DFT results

* tetragonal Ag2ZnSiTe4 (space group I-42m, No. 121): r2SCAN meta-GGA average volume per atom 29.9 Å³ per atom